HgCdBe2Te4 (I-42m), carriers: holes by a thermal average over PBEsol's bands (fitted to HSE06's, with spin-orbit coupling) -> holes' conductivity mass on HSE06's bands 0.286 mₑ
tetragonal ZrMoGe (I4/mmm, #139) by r2SCAN, harmonic -> lowest optical phonon at Γ (negative if imaginary) by r2SCAN 119 cm⁻¹, highest phonon at Γ without the LO shift by r2SCAN 263 cm⁻¹, lowest phonon among the waves that double the cell (negative if imaginary) by r2SCAN -56 cm⁻¹, most imaginary phonon (negative, or 0 if there is none) by r2SCAN -56 cm⁻¹, top of the phonon spectrum by r2SCAN 283 cm⁻¹
monoclinic NaLaTaVO6 (Pc, #7) by r2SCAN+U -> computed band gap 0.94 eV
cubic LiSr6Mg23 (Fm-3m, #225) by DFT-r2SCAN -> shear modulus 19 GPa, Young's modulus 47 GPa
orthorhombic NbO2Br (Pnma, #62) by r2SCAN+rVV10 -> formation energy -2.37 eV per atom
rhombohedral ordered Na0.25Li2.75P (R-3m, #166) by r2SCAN+rVV10 -> magnetic moment 0.00 μB per atom
Pb3Hf2S7 (Cmc21) by r2SCAN+rVV10 -> shear modulus 20 GPa, Young's modulus 55 GPa
hexagonal Hf2NiAs2 (P63/mmc, #194) by DFT-r2SCAN -> formation energy -0.98 eV per atom
rhombohedral Bi2GaAsTe6 (R3, #146) by r2SCAN+rVV10 -> formation energy -0.21 eV per atom
cubic Y2Ge2O7 (Fd-3m, #227), temperature: 300 by Boltzmann equation in PET-MAD, on a structure that the potential relaxed and DFT didn't -> share of the lattice thermal conductivity that is tunnelling between modes at 300 K by the Boltzmann equation in a learned potential 6.84 %, share of the heat-carrying phonons' scattering that is by four-phonon collisions at 300 K by the Boltzmann equation in a learned potential 5.1 %, free path beyond which half of the heat is carried at 300 K by the Boltzmann equation in a learned potential 56.0 nm, lattice thermal conductivity along a at 300 K by the Boltzmann equation in a learned potential 8.82 W/(m K), lattice thermal conductivity along b at 300 K by the Boltzmann equation in a learned potential 8.82 W/(m K), lattice thermal conductivity along c at 300 K by the Boltzmann equation in a learned potential 8.82 W/(m K)
rhombohedral Ge5Te3SeS (R3m, #160), temperature: 300, bands: hse06, carriers: electrons, doping: 19 by r2SCAN's bands fitted to HSE06's (with spin-orbit coupling) -> band gap of the bands used, in HSE06 with spin-orbit coupling 0.51 eV
TlSb (Pm-3m) by r2SCAN+rVV10 -> magnetic moment 0.00 μB per atom
cubic ZnS (F-43m, #216), temperature: 300 by Boltzmann equation in PET-MAD, on a structure that the potential relaxed and DFT didn't -> share of the lattice thermal conductivity that is tunnelling between modes at 300 K by the Boltzmann equation in a learned potential 1.15 %, share of the heat-carrying phonons' scattering that is by four-phonon collisions at 300 K by the Boltzmann equation in a learned potential 22.9 %, free path beyond which half of the heat is carried at 300 K by the Boltzmann equation in a learned potential 441.6 nm, lattice thermal conductivity along a at 300 K by the Boltzmann equation in a learned potential 44.97 W/(m K), lattice thermal conductivity along b at 300 K by the Boltzmann equation in a learned potential 44.97 W/(m K), lattice thermal conductivity along c at 300 K by the Boltzmann equation in a learned potential 44.97 W/(m K); vs experiment: thermal conductivity = 26.6 W/(m K) (cubic, single crystal, 298 K), thermal conductivity = 26.4 W/(m K) (zincblende, 273 K, natural mineral)
rhombohedral Li2Zr3N4 (R-3m, #166), spin-orbit: if heavy by r2SCAN with the coupling to phonons -> Sommerfeld coefficient γ in r2SCAN, with any correction for spin-orbit coupling 10.23 mJ/(mol K²)
triclinic Cs2CuVTe3S (P-1, #2) by DFT-r2SCAN -> formation energy -0.90 eV per atom
monoclinic NaScTi2O6 (C2/c, #15) by DFT-r2SCAN -> density 3.24 g/cm³, energy above competing phases 22 meV/atom, cohesive energy 6.41 eV/atom
tetragonal Ti2W7Sn (P4/mmm, #123) by DFT-r2SCAN -> magnetic moment 0.00 μB per atom
rhombohedral BeZrO3 (R-3c, #167) by DFT-HSE06 -> computed band gap 5.73 eV
A15 Ta3Ge by DFT-r2SCAN -> magnetic moment 0.00 μB per atom
(SF3)(BF4) (I23), (321) surface by r2SCAN+rVV10 -> surface energy 0.04 J/m²
tetragonal RhIrO4(1 1 0) (P-421m, #113) by DFT-r2SCAN -> surface energy 1.64 J/m²
rhombohedral Sc4N3 (R-3m, #166) by DFT-r2SCAN -> shear modulus 65 GPa, Young's modulus 169 GPa
orthorhombic Cs3AuBr(0 3 1) (Ama2, #40) by r2SCAN+rVV10 -> surface energy 0.19 J/m²
Ba4Pt2Si (I-42d) by r2SCAN+rVV10 -> formation energy -0.63 eV per atom
trigonal HfAl4C4 (P-3m1, #164) by DFT-r2SCAN -> magnetic moment 0.00 μB per atom
rhombohedral VFe4CoSi2 (R3m, #160) by DFT-r2SCAN -> volume 11.1 Å³ per atom
rhombohedral Ra6IrPt (R3, #146) by DFT-r2SCAN -> computed band gap 0.00 eV
monoclinic Mo3Sb2Te3(1 0 -1) (C2/m, #12) by r2SCAN+rVV10 -> surface energy 0.27 J/m²
cubic K3Ba4AgHf4Ta4O24 (P-43m, #215) by DFT-r2SCAN -> magnetic moment 0.00 μB per atom
monoclinic LiTi2N3 (C2/c, #15) by DFT-r2SCAN -> density 4.31 g/cm³, energy above competing phases 9 meV/atom, cohesive energy 5.82 eV/atom
Rb4FeCrO8 (P21/m) by r2SCANh -> formation energy -1.76 eV per atom
Sc5Ta2B12 (P2/m) by DFT-r2SCAN -> volume 10.3 Å³ per atom